TiN(111) covered by a complete O layer continuing the N sublattice, with H on one third of the O atoms, reaction O-H* + Hf(MeCp)2Me2 → O-Hf(MeCp)Me2* + MeCpH (Hf(MeCp)2Me2 = dimethylbis(methylcyclopentadienyl)hafnium), in-plane cell area 1.62 nm² by RPBE//r2SCAN+rVV10 (remark: not checked against measurements) → reaction energy from the separated reactants to the separated products 0.23 eV
a-Si₃N₄ with 4.3 NH₂/nm² and 4.3 NH/nm², (cyclopentadienyl)tris(dimethylamido)hafnium adsorbed on a full inhibitor layer of octylphosphonic acid (bound by OctPO3H2 + NH2* → PC8H18O3* + NH3; 4.3 per nm²), 1.16 nm² slab cell, gas phase at 10 Pa by transition-state theory on HSE06-D3(BJ)//r2SCAN+rVV10 (remark: not checked against measurements; one patch of a glass that a learned potential made; the slab has a lower form; with estimated vibrations) → log10 of the equilibrium fractional coverage of the molecular (non-dissociated) precursor state at 250 °C, ignoring its reactions -10.1
H-terminated Ge(100)-(2×1), one H per surface dimer atom, reaction Ge-H* + SiHCl3 → Ge-Cl* + SiH2Cl2, in-plane cell area 1.28 nm² by r2SCAN+rVV10 (remark: this method missed its lab check on barriers) → ΔE‡ (from the adsorbed state) 1.40 eV, apparent barrier (transition state vs. separated reactants) 1.09 eV
amorphous HfO₂ bearing 6.7 fluorine atoms per square nanometer, reaction MoCl5 → MoCl4* + Cl* at a full inhibitor layer of (dimethylamino)trimethylsilane (bound by SiMe3(NMe2) + F* → C2H6N* + SiC3H9F; 2.5 per nm²), 1.19 nm² slab cell, gas phase at 10 Pa by transition-state theory on r2SCAN+rVV10 (remark: not checked against measurements; a surface atom is drawn up, over an unknown barrier; one patch of a glass that a learned potential made; the product can fall back, so it assumes a further step that takes 1 s; the slab has a lower form; with estimated vibrations) → common logarithm of the net per-site reaction rate in s⁻¹ at 250 °C, competition from other reactions ignored -0.8, common logarithm of the net per-site reaction rate in s⁻¹ at 400 °C, competition from other reactions ignored -3.3, common logarithm of the net per-site reaction rate in s⁻¹ at 550 °C, competition from other reactions ignored -5.1